Calculated properties

| crystal | functional | remark | ΔHf [eV/atom] |
|---|---|---|---|
| orthorhombic lanthanum tantalate | SOGGA | doubtful: it includes the strain energy of another functional's geometry | -3.25 |